{"formula": "La3ZnCd2", "sg": "P4/mmm", "xc": "HSE06", "calculated energy gap [eV]": 0.00}
{"formula": "K2ThCl4IBr", "sg": "Cm, #8", "xc": "HSE06", "calculated energy gap [eV]": 5.48}